SiO2/GaN(1-100), Ga atom (bonded to 3 N at 1.85 to 1.88 Å; 2.3 Å from the defect's centre; 1.0 Å into the GaN from the interface) at a Ga dangling bond (backed by three N) with added H (charge +2; 0.3 Å into the amorphous SiO2 from the interface) in a stack | hybrid DFT (HSE06) (remark: one small model of the interface; the passivant doesn't stay bonded at the defect; a bond of the stack has broken; the defect has rebonded away from its first site) | q_IAO(Ga) in the ground state 0.99 e
a-Al2O3/a-In3GaZn2O8 stack, Ga atom (bonded to 4 O at 1.80 to 1.91 Å; 2.5 Å from the defect's centre; 0.5 Å into the amorphous In3GaZn2O8 from the interface) at an O vacancy with added F (charge +1; 1.8 Å into the amorphous Al2O3 from the interface) in a stack | hybrid DFT (HSE06) (remark: one small model of the interface; includes a wider rearrangement of the stack) | q_IAO(Ga) in the ground state 1.12 e
fully strained Al0.25Ga0.75N on (0001) GaN, Ga atom (bonded to 3 N at 1.86 to 1.87 Å; 2.4 Å from the defect's centre; 0.8 Å into the GaN from the interface at the Ga face (0001) of GaN) at an N vacancy (charge +3; 1.6 Å into the GaN from the interface at the Ga face (0001) of GaN) in a stack | hybrid DFT (HSE06) (remark: one small model of the interface; the alloy is an ordered stand-in) | q_IAO(Ga) in the ground state 0.88 e